First-principles data

| crystal | system | functional | remark | segregation energy from a substitutional site in bulk NiAl (negative if bound) [eV] |
|---|---|---|---|---|
| Al at a Ni site of the [-111] Σ7 (321) symmetric tilt grain boundary in NiAl with the CsCl structure | on an Ni site 3.5 Å from the boundary plane, one antisite atom per 0.92 nm² | r²SCAN | not checked against measurements | -0.12 |